crystal & symmetry & theory & G-modulus [GPa] & elastic modulus [GPa] & lab value \\
\hline
ErPdSi & Pmmn & r²SCAN & 60 & 154 & - \\
dysprosium nickel silicide (Dy$_{2}$NiSi$_{2}$) & No. 12 & r2SCAN+rVV10 & 70 & 173 & - \\
alpha-B & R-3m & r2SCAN+rVV10 & 211 & 478 & B (phase not stated): Young's modulus = 440 GPa (298 K); B (β-rhombohedral (R-105), R-3m): shear modulus = 203 GPa (sound velocity) \\
C$_{6}$H$_{7}$NBrCl & Pca2$_{1}$ & r2SCAN+rVV10 & 6 & 15 & - \\
CrNi14Ga & P4/mmm & r²SCAN & 100 & 257 & - \\
Li$_{2}$O & Pnma & r²SCAN & 51 & 126 & Li2O (Fm-3m): Young's modulus = 140 GPa (ceramic) \\
Ni$_{3}$La$_{3}$Si$_{7}$ & Amm2 & r²SCAN & 73 & 180 & - \\
TaCuAg$_{2}$Te$_{4}$ & P$\bar{4}$2m & r²SCAN & 13 & 33 & - \\
CaTeO3 & Pnma & r2SCAN+rVV10 & 38 & 97 & - \\
DyPdCd$_{2}$ intermetallic & No. 63 & r²SCAN & 30 & 81 & - \\
La$_{9}$Sb$_{5}$O$_{5}$ & P4/n & r2SCAN+rVV10 & 34 & 89 & - \\
CrB$_{11}$S$_{12}$O$_{54}$ & P1 & r2SCAN+rVV10 & 37 & 85 & - \\